First-principles data

Crystal  Case  Functional  Remark  Isotropic ¹¹⁵In HFCC [MHz]  ¹¹⁵In A-tensor principal value (smallest by absolute value) [MHz]  Principal value of A(¹¹⁵In) with the second-largest magnitude [MHz]  Principal value of A(¹¹⁵In) with the largest magnitude [MHz]
a-InGaZnO4 at a low density of 5.24 g/cm³  In atom (neighbours O at 2.06, 2.06, 2.08 and 2.12 Å; nearest metal Zn at 3.17 Å; 3.74 Å from the defect) at an O vacancy (charge +1; the missing O was bonded to 1 In, 1 Ga and 1 Zn; nearest metals Ga at 1.5 Å, Zn at 2.0 Å, In at 2.4 Å, Zn at 3.0 Å and In at 3.6 Å)  HSE06 on r2SCAN geometries  not checked against measurements; a learned potential made the glass; this method's Ga and In couplings were 30 to 70% too small in two measured radicals; the isotropic part lacks core polarization; this form is never the stable one in HSE06  83.0  80.0  80.0  89.0